Calculated properties

When As1 Ga5 In1 Sb5 (space group Cm) is calculated with LAK (remark: doubtful: it includes the strain energy of another functional's geometry), the enthalpy of mixing ΔH_mix from the Cm end members Ga6AsSb5 and In6AsSb5 is 11.26 meV/atom.